First-principles data

| Compound | Space group | Theory | Formation energy from the elements [eV atom⁻¹] |
|---|---|---|---|
| Y5Ga6 | Cmmm | DFT (r2SCAN) | -0.77 |
| calcium dihydrogen arsenate | P-1 | DFT (r2SCAN) | -1.56 |
| Au2GeTe | R-3m | DFT (r2SCAN) | 0.08 |
| C4H9NaO7 | P-1 | r2SCAN+rVV10 | -0.97 |
| Ni2Te2Y7 | Imm2 | DFT (r2SCAN) | -0.74 |
| O4PbRb4 | P-1 | DFT (r2SCAN) | -1.36 |
| Zr3PdCu2 | P4/mmm | DFT (r2SCAN) | -0.27 |
| As2K2O8Zr | P-3 | DFT (r2SCAN) | -2.18 |
| Ir5RhTa6 | Immm | DFT (r2SCAN) | -0.63 |
| Bi2RaSr2 | P-3m1 | r2SCAN+rVV10 | -1.09 |
| Ni3SiW2 | Amm2 | DFT (r2SCAN) | -0.22 |
| Ni3RhO6 | R-3 | r2SCAN+U | -0.93 |
| La2Rh4Sn3Ge | P-4m2 | DFT (r2SCAN) | -0.81 |
| Bi2CsKRb4 | P-6m2 | r2SCAN+rVV10 | -0.47 |
| Cs2I4Ti | Fmmm | r2SCAN+U+rVV10 | -1.45 |
| La3Zn2Al | P-3m1 | DFT (r2SCAN) | -0.34 |
| PtTa5W4 | P4/mmm | DFT (r2SCAN) | -0.20 |
| Rh2SrZn2 | I4/mmm | DFT (r2SCAN) | -0.37 |
| B6Fe3Y4 | C2/m | DFT (r2SCAN) | -0.37 |
| BaK2N4O8 | C2/m | DFT (r2SCAN) | -1.08 |
| CuF4Sr | Cmc2_1 | r2SCAN+U | -3.05 |
| Pd2Au3Sn2 | C2/m | DFT (r2SCAN) | -0.18 |
| Ga4La3Si2 | C2/m | DFT (r2SCAN) | -0.83 |
| Ge2La6Ru | P-62m | DFT (r2SCAN) | -0.59 |
| Zr2NbTe6 | C2/m | r2SCAN+rVV10 | -0.84 |
| Mg2PtSn2 | P-1 | DFT (r2SCAN) | -0.44 |
| Al2CoNi | P4/mmm | DFT (r2SCAN) | -0.62 |
| Rh6PdPt | P4/mmm | DFT (r2SCAN) | 0.04 |
| Sr2YCu2NiO7 | Ima2 | r2SCAN+U | -2.16 |
| C12H12Cl3FN4O3S | P1 | r2SCAN+rVV10 | -0.35 |
| AlCaPt2Sn | P4/nmm | DFT (r2SCAN) | -0.93 |
| Pt9Ta2Zn | P4/mmm | DFT (r2SCAN) | -0.67 |